Calculated properties

ordered Rb<sub>0.5</sub>K<sub>1.5</sub>ZnSe<sub>2</sub> (space group Cm, monoclinic) was studied in BLYP (remark: doubtful: it includes the strain energy of another functional's geometry), where its formation energy equals -1.10 eV per atom.
Ti<sub>3</sub>Cu<sub>4</sub>Si<sub>2</sub> (space group P-62m, hexagonal) was studied in r²SCAN+SOC, where its formation energy equals -0.45 eV per atom.
Zr<sub>2</sub>MoRh (space group P4/mmm, tetragonal) was studied in SCAN, where its formation energy equals -0.53 eV per atom.
Ti<sub>2</sub>NbWAl<sub>2</sub> (space group I4mm, tetragonal) was studied in r²SCAN-L, where its formation energy equals -0.27 eV per atom.
Within r2SCAN, ordered ZnSe<sub>0.5</sub>Te<sub>0.5</sub> (space group I-42d, tetragonal) is found to have a formation energy of -0.69 eV per atom.
Within PET-OMAD-S+D3(BJ) (machine-learned potential), AuAlI<sub>4</sub> (space group I-4, tetragonal) is found to have a formation energy of -0.67 eV per atom.
CdInAlSe<sub>3</sub>Te (space group P1, triclinic) was studied in optB86b-vdW (remark: doubtful: it includes the strain energy of another functional's geometry), where its formation energy equals -0.59 eV per atom.
Within vdW-DF3-opt1, ordered In<sub>0.5</sub>Ga<sub>0.5</sub>SbSeTe<sub>2</sub> (space group Pm, monoclinic) (remark: doubtful: it includes the strain energy of another functional's geometry) is found to have a formation energy of -0.19 eV per atom.
Within r2SCAN, Sr3Mg2CoO6 (space group C2) is found to have a formation energy of -2.57 eV per atom.
V3Si (space group P4/mmm) was studied in PBEsol, where its formation energy equals -0.36 eV per atom. In the lab, V3Si (A15, Pm-3n) shows a formation enthalpy of -37 kcal/mol (298 K).
Zn<sub>5</sub>CdTe<sub>5</sub>Se (space group Cm, monoclinic) was studied in r2SCAN, where its formation energy equals -0.58 eV per atom.
Co<sub>2</sub>Ga<sub>2</sub>Ge (space group P-3m1, trigonal) was studied in AM05, where its formation energy equals -0.34 eV per atom.
ordered Mg<sub>0.5</sub>Cd<sub>0.25</sub>Zn<sub>0.25</sub>Se<sub>0.5</sub>S<sub>0.5</sub> (space group Cm, monoclinic) was studied in r2SCAN, where its formation energy equals -1.19 eV per atom.
Within mBEEF, Ba<sub>2</sub>Zn<sub>2</sub>SiPb (space group P-6m2, hexagonal) is found to have a formation energy of -0.45 eV per atom.
Within HSE06, Hf<sub>5</sub>Cr (space group Cmmm, orthorhombic) is found to have a formation energy of 0.26 eV per atom.
V<sub>3</sub>Ta<sub>2</sub>NbC<sub>6</sub> (space group P4mm, tetragonal) was studied in HSE06, where its formation energy equals -0.59 eV per atom.
Within r2SCAN, Ba3As2Sb (space group P-62m) is found to have a formation energy of -1.26 eV per atom.
Within MS-B86bl, AgCu2Sn (space group Ama2) (remark: doubtful: it includes the strain energy of another functional's geometry) is found to have a formation energy of 0.02 eV per atom.
Within HSE06, TiMo<sub>2</sub>Pt<sub>2</sub>Al<sub>3</sub> (space group P4mm, tetragonal) is found to have a formation energy of -0.60 eV per atom.
Ba<sub>2</sub>MgCaSe<sub>4</sub> (space group P2/m, monoclinic) was studied in PBEsol, where its formation energy equals -1.79 eV per atom.
SrPb<sub>5</sub>S<sub>6</sub> (space group C2/m, monoclinic) was studied in LDA (remark: doubtful: it includes the strain energy of another functional's geometry), where its formation energy equals -0.88 eV per atom.
Zr<sub>2</sub>AgCu (space group P4mm, tetragonal) was studied in PBEsol, where its formation energy equals -0.13 eV per atom.
Within PET-OMat-S (machine-learned potential), Ti3Co2IrAl6 (space group Cmmm) is found to have a formation energy of -0.55 eV per atom.
Sc<sub>2</sub>MnOs<sub>2</sub>Sn (space group P-3m1, trigonal) was studied in MACE-MPA-0 (machine-learned potential), where its formation energy equals -0.22 eV per atom.